With HSE06+D3, we obtain for monoclinic C₆H₈N₈O₈ (C2/m) (under an applied pressure of 4.5 GPa) an electron effective mass of 1.24 m_e.
Calculations on wurtzite SeZn (-3% strain applied along the [112̄0] axis) with DFT (LDA) yield an electron effective mass of 0.09 m_e. Experimentally, unstrained SeZn (F-43m) has an electron mass of 0.16 m_e (zone-centre band edge, estimated for 0 K).
With DFT (LDA), we obtain for trigonal CHf₂N₄ (P3̄m1) (ε_biax = +2% in the (0001) plane) an electron effective mass of 1.12 m_e.
With HSE12+SOC, we obtain for cubic LiVPtCd intermetallic (F4̄3m) an electron effective mass of 5.64 m_e.
Calculations on thiourea (CH₄N₂S) phase VI with rVV10 yield an electron effective mass of 1.86 m_e.
Calculations on SO2 (Aea2) with LDA+SOC yield an electron effective mass of 2.47 m_e.
Calculations on monoclinic As₂C₂F₁₂N₂Te₄ (P2₁/c) (under an applied pressure of 2 GPa) with r2SCAN+rVV10 yield an electron effective mass of 1.52 m_e.
With AM05, we obtain for rhombohedral Ca₂ClN (R3̄m) an electron effective mass of 0.60 m_e.
With r2SCAN+rVV10+SOC, we obtain for hexagonal ScInS₂ (scandium indium sulfide) (P6₃/mmc) (ε_biax = +0.5% in the (101̄0) plane) an electron effective mass of 0.42 m_e.
Calculations on Mg2Al2Se5 (P-3m1) (at 1 GPa) with r2SCAN+D3(BJ) (remark: doubtful) yield an electron effective mass of 0.21 m_e.
Calculations on W2Mo2S2Te5Se (Cm) (-1.5% biaxial strain in the (001) plane) with rev-vdW-DF2 yield an electron effective mass of 0.55 m_e.
With DFT (LDA), we obtain for rhombohedral Ba₂TlNbO₆ (barium thallium niobium oxide) (R3̄) (+0.8% strain applied along the [0001] axis) an electron effective mass of 0.35 m_e.
Calculations on rhombohedral Al₂SSe (R3m) with r2SCAN+D3(BJ) yield an electron effective mass of 0.50 m_e.
Calculations on monoclinic C₈H₂I₄O₄ (C2/m) (under an applied pressure of 4.5 GPa) with DFT (LDA) yield an electron effective mass of 1.29 m_e.
With r2SCAN+D3(BJ), we obtain for C10H8N2S2 (P21/c) (at 4.5 GPa) (remark: doubtful) an electron effective mass of 1.02 m_e.
With HSE06+D3(BJ), we obtain for trigonal InS₃Sb (P3m1) an electron effective mass of 0.24 m_e.
With vdW-DF-cx, we obtain for BaSrMgS2I2 (Cmmm) an electron effective mass of 0.43 m_e.
With DFT-r2SCAN, we obtain for GaBr2 (Cm) an electron effective mass of 0.75 m_e.
Calculations on orthorhombic Li₂S₂SeSn (Cmc2₁) with DFT-HSE06 yield an electron effective mass of 0.47 m_e.
Calculations on orthorhombic Ca₂SnO₄ (calcium tin oxide) (Pbam) (ε_biax = -1.5% in the (010) plane) with DFT-r2SCAN yield an electron effective mass of 0.39 m_e.
With HSE06+D3, we obtain for monoclinic C₂HgN₂Se₂ (C2/m) an electron effective mass of 0.63 m_e.
Calculations on orthorhombic SnO (tin oxide) (Pca2₁) (+3% strain applied along the [100] axis) with r2SCAN+rVV10 (remark: doubtful) yield an electron effective mass of 0.53 m_e.
Calculations on rhombohedral PbAl₂ZrO₆ (lead aluminum zirconium oxide) (R32) with DFT-PBEsol yield an electron effective mass of 1.31 m_e.
With DFT-r2SCAN, we obtain for tetragonal Pb₂MoWO₈ (lead molybdenum tungsten oxide) (I4̄) (constrained to the Ba₂MoWO₈ lattice) an electron effective mass of 1.17 m_e.
With PBEsol+D3, we obtain for rhombohedral BiCa₂O₆Sb (R3̄) an electron effective mass of 0.60 m_e.
Calculations on InAl5P2As4 (P3m1) with r2SCAN+D3(BJ) yield an electron effective mass of 0.35 m_e.
Calculations on Bi2SbAsS6Se2 (P1) (on the lattice of In2SbAsS6Se2) with DFT-HSE06 yield an electron effective mass of 1.16 m_e.
Calculations on triclinic C₁₀H₆I₂N₂O₄ (P1̄) with rVV10 (remark: doubtful) yield an electron effective mass of 4.07 m_e.
With DFT-r2SCAN, we obtain for LuSbO4 (P2/c) an electron effective mass of 0.40 m_e.
Calculations on orthorhombic PbZrO₃ (lead zirconium oxide) (Amm2) (-1.5% strain applied along the [001] axis) with DFT-PBEsol yield an electron effective mass of 0.33 m_e.
With mBJ, we obtain for rhombohedral CsIO₃ (R3m) (ε_biax = -0.8% in the (0001) plane) an electron effective mass of 0.63 m_e.
Calculations on Rb2Au2SeS5 (C2) with DFT-r2SCAN yield an electron effective mass of 0.64 m_e.